formula; symmetry; system; functional; remark; result
Cr2SrC2; I4/mmm; +1% biaxial strain in the (001) plane; WC; -; "density of states within about 0.2 eV of the Fermi level 0.957 states/eV per atom; largest spin moment on one atom 0.000 μB"
Cu2V4CN; P-3m1; -; DFT-PBEsol; -; "density of states within about 0.2 eV of the Fermi level 0.757 states/eV per atom; shear modulus (Hill average) 80.26 GPa; Young's modulus (Hill average) 212.1 GPa; elastic constant C11 335.9 GPa; elastic constant C12 140.5 GPa; elastic constant C13 130.8 GPa"
W3RuCN3; P-6m2; on the lattice of NbW3CN3; SCAN; -; density of states within about 0.2 eV of the Fermi level 0.564 states/eV per atom
GaCu2Ge3; P-4m2; -; vdW-DF2; -; density of states within about 0.2 eV of the Fermi level 0.282 states/eV per atom
Zn4SeTe3; Cmmm; -; GAM; -; density of states within about 0.2 eV of the Fermi level 0.493 states/eV per atom
Au5Mn; P-62m; -; vdW-DF-cx; -; "density of states within about 0.2 eV of the Fermi level 0.442 states/eV per atom; spin polarisation near the Fermi level -32.03 %; largest spin moment on one atom 3.946 μB"
Cu2YSi2; I4/mmm; -; HSEsol; -; density of states within about 0.2 eV of the Fermi level 0.182 states/eV per atom
WYF6; Fm-3m; -; DFT-PBEsol; -; "density of states within about 0.2 eV of the Fermi level 1.583 states/eV per atom; shear modulus (Hill average) 24.38 GPa; Young's modulus (Hill average) 67.27 GPa; elastic constant C11 245.3 GPa; elastic constant C12 17.11 GPa; elastic constant C44 1.38 GPa"
MgY3C; Pm-3m; -; DFT-PBEsol; doubtful: the average over energy may be far from the value at the Fermi level itself, and can even change the other way; density of states within about 0.2 eV of the Fermi level 1.381 states/eV per atom
V7Ge; Pm-3; -; BEEF-vdW; -; density of states within about 0.2 eV of the Fermi level 0.998 states/eV per atom
Ag2YCaGe2; P-3m1; -; DFT-PBEsol; -; "density of states within about 0.2 eV of the Fermi level 0.432 states/eV per atom; shear modulus (Hill average) 41.30 GPa; Young's modulus (Hill average) 102.7 GPa; elastic constant C11 157.8 GPa; elastic constant C12 50.32 GPa; elastic constant C13 39.72 GPa"
ordered CdSn0.5Si0.5As2; I-42m; +3.6% uniaxial strain along [100]; r²SCAN+SOC; -; density of states within about 0.2 eV of the Fermi level 0.050 states/eV per atom